tetragonal CoMnGaSe$_4$ [P4$_1$22, tetragonal] / DFT (r2SCAN) / net magnetization 0.71 μB/atom